Computed values

Calculations on monoclinic Cu$_{2}$HgSiSeS$_{2}$Te [Cm] with DFT-PBEsol yield a volume of 21.6 Å³ per atom.

Calculations on GaAl2N3 [I4/mmm] (-0.8% biaxial strain in the (001) plane) with DFT (LDA) yield a volume of 8.4 Å³ per atom.